Computed values

Calculations on a C atom (bonded to 3 H and O; one of 4 alike) of intact adsorbed Ti(OMe)4 on amorphous HfO2 bearing 6.7 OH groups per square nanometer (areal coverage of 0.84 per square nanometer) with r²SCAN+rVV10 (remark: one small patch, and a learned potential made the glass; a bond of the surface opens) yield a C-H bond length (min) of 1.09 Å, a maximum C–H bond length of 1.10 Å, a d(C–O) of 1.41 Å and a vertical distance above the highest heavy atom of the adsorbate-free surface of -1.2 Å.
Calculations on the product complex of the vapor-phase ligand redistribution BBr3 + AlI3 → BBr2I + AlBrI2 (singlet spin state) with ωB97X-D3(BJ) yield a r(B–Br) of the scissile bond of 4.36 Å, a Mayer bond order of the B–Br bond broken in the reaction of 0.00, a r(Al–I) of the scissile bond of 2.76 Å, a Mayer bond order of the Al–I bond broken in the reaction of 0.50, a B–I separation for the bond created by the reaction of 2.14 Å and a boron-iodine bond order from Mayer analysis for the bond that the reaction forms of 1.16.
Calculations on H on S's site in Zn4SeS3 (P-43m) (an ordered alloy) with DD-RSH-CAM yield a distance between H and its nearest neighbor Zn in the +1 charge state of 1.76 Å, a distance of the H atom from the lattice site, charge +1 of 0.81 Å, a distance between H and its nearest neighbor Zn in the -1 charge state of 1.69 Å and a distance of the H atom from the lattice site, charge -1 of 1.22 Å.
Calculations on substitutional Mg on Al sites at the Σ3 (111)[1-10] STGB in CsCl-structured RuAl (1.62 at/nm² of solute) with GGA-PBEsol (remark: not checked against measurements) yield an E_seg at the most stable site vs. the same site type in bulk RuAl (negative if bound) of -1.00 eV.
Calculations on the etch step (*O)2Si(OH)2 + HF(g) + NH3(g) → (*O)2SiF(OH) + H2O(g) + NH3(g) (HF replacing OH, with NH3 as the proton's relay) on SiO2(0001) (α-quartz) with a surface hydroxyl density of 9.7 nm⁻² in the form of geminal silanols (surface area of 1.44 nm² per cell) with r²SCAN+rVV10 (remark: not checked against measurements) yield an overall reaction energy, separated reactants to separated products of -0.12 eV, a reaction energy with products still adsorbed, relative to the separated reactants of -0.91 eV and a total desorption energy of both volatile products of 0.79 eV.
With HSE, we obtain for an Au-on-Al substitution (Au_Al) in monoclinic GaAl7N8 (gallium aluminum nitride) (Cm) (ordered-alloy cell, site 2a, N coordination number 4, mean distance to these N atoms 1.90 Å, with elemental reference states as the atomic chemical potentials) (remark: not checked against measurements) a formation energy with the Fermi level at midgap of 8.03 eV, a stable charge state q at midgap E_F of -1 e, a defect formation energy at the valence band maximum (q = +1) of 7.70 eV, a defect formation energy at the valence band maximum (q = 0) of 8.76 eV, a defect formation energy at the valence band maximum (q = -1) of 10.65 eV and a defect formation energy at the valence band maximum (q = -2) of 13.37 eV.
Calculations on the band of the bend of CH bonded to two C and N (mixed with the rock of CH3 bonded to C; C-C stretch of CH3 bonded to C; the lower in wavenumber of 2 such; 2 modes per cell) at the reacting site after the step SiH3(NiPr2) → SiH3* + NiPr2* on pristine Mo(110) slab (in-plane cell area of 1.1 nm²) with r²SCAN+rVV10 (remark: the product may have lower forms) yield a portion of the band attributable to the stated motion of 45 %.
Calculations on a C atom (bonded to O and 2 C, and to O of the surface) of intact adsorbed hexafluoroacetylacetone (enol) on hydroxylated (0001) surface of wurtzite ZnO with 5.6 bridging OH groups per nm² (areal coverage of 0.92 per square nanometer) with HSE06 ΔSCF on r²SCAN+rVV10 geometries (remark: not checked against measurements; the slab has an unscreened polarization field; a bond of the surface opens) yield a C 1s core-level shift vs. gas-phase hexafluoroacetylacetone (reference C bonded to O and 2 C, 1.31, 1.36 and 1.52 Å from its non-H neighbours) of -2.82 eV.
Calculations on pyridine adsorbate on pristine NiO(100) (molecular adsorption, coverage 0.73 nm⁻²) with r²SCAN+rVV10 (remark: not checked against measurements; no Hubbard U) yield an adsorption energy (negative if bound) of -1.26 eV.
With HSE, we obtain for As_Al near the Al2O3/In0.5Ga0.5As(001) heterointerface on the cation-terminated face (5.8 Å into the amorphous Al2O3 from interface 1, the upper cation-terminated (001) face of In0.5Ga0.5As against Al2O3, at a site bonded to 5 O) (remark: one site in one model; one charge is only metastable; includes a wider rearrangement of the stack; not converged with the cell's size; this method missed its lab check) an E_t − E_v (+2/0), In0.5Ga0.5As of -0.33 eV, a thermodynamic transition level (+2/0), energy below the conduction band edge of In0.5Ga0.5As of 0.85 eV, a (+2/0) charge transition level above the a-Al2O3 VBM of 1.78 eV, an E_CBM(a-Al2O3) − ε(+2/0) of 3.66 eV, an E_t − E_v (+1/0), In0.5Ga0.5As of -1.43 eV and a thermodynamic transition level (+1/0), energy below the conduction band edge of In0.5Ga0.5As of 1.95 eV.
Calculations on an O vacancy near the interface of HfO2/SiO2 on Si(110) (0.2 Å into the amorphous SiO2 from interface 1, the upper (110) face of Si against SiO2, at a site bonded to 2 Si) with HSE (remark: one site in one model; this method missed its lab check) yield an isotropic 29Si hyperfine splitting constant of the atom bearing the most spin density, in the +1 charge state of -237.6 MHz.
Calculations on the bound N–vacancy pair, with the vacancy on the Si site, in hexagonal Ti5Si3 (titanium silicide) (P63/mcm) (N coordination: 4 Ti, incl. E_f(V_Si) vs. elemental Si, N source: NH3, H2 released) with r²SCAN (remark: not checked against measurements; a site further from the vacancy may bind it more) yield a solution energy without ZPE correction of 2.12 eV and a zero-point-corrected energy of solution ΔE_sol of 1.65 eV.
With RPBE, we obtain for a single Re adatom on Fe(100) (remark: the same calculation in r2SCAN+rVV10 missed its lab check on barriers) a lowest hopping diffusion barrier of 0.466 eV and a surface exchange barrier of 0.319 eV.
With HSE06 (partly with r²SCAN force constants) + T-matrix and Boltzmann transport, we obtain for Mo in an interstitial position (Mo_i) in cubic BAs (1 × 10²⁰ neutral defects per cubic centimeter) (remark: the same calculation in r2SCAN missed its lab check; from a small supercell, whose images affect the defect strongly) a k_L (T = 200 K) of 123 W/(m K), a k_L (T = 400 K) of 75.8 W/(m K) and a k_L (T = 600 K) of 60.5 W/(m K).
With r²SCAN + T-matrix and Boltzmann transport, we obtain for an As-on-Al substitution (As_Al) in AlN (aluminum nitride) (net charge -1, 1 unpaired e⁻, 1E20 defects/cc, free-carrier scattering omitted) (remark: this method missed its lab check on dopants that give free carriers; the defect's scattering is probably a little low; leaves out scattering by the defect's spin or reorientation) a mean phonon-defect scattering rate τ⁻¹ at 2 THz from the force-constant perturbation V_K alone of 1.6 ns⁻¹, a mean phonon-defect scattering rate τ⁻¹ at 3 THz from the force-constant perturbation V_K alone of 14 ns⁻¹, a mean phonon-defect scattering rate τ⁻¹ at 4 THz from the force-constant perturbation V_K alone of 140 ns⁻¹, a mean phonon-defect scattering rate τ⁻¹ at 6 THz from the force-constant perturbation V_K alone of 150 ns⁻¹, a mean phonon-defect scattering rate τ⁻¹ at 8 THz from the force-constant perturbation V_K alone of 140 ns⁻¹ and a mean phonon-defect scattering rate τ⁻¹ at 12 THz from the force-constant perturbation V_K alone of 150 ns⁻¹.
With rev-vdW-DF2, we obtain for SiH2SiH2/Si-terminated Mo3Si(110) with an Cl precoverage of 4.4 nm⁻² (in-plane cell area 1.35 nm²) a total net Bader charge summed over the adsorbate atoms of -0.32 e, a Δφ on adsorption of -0.02 eV and a highest harmonic vibrational frequency of the adsorbate of 2161 cm-1.